## WB4 (space group P63/mmc)
optB88-vdW results
V/N: 8.4 A^3/atom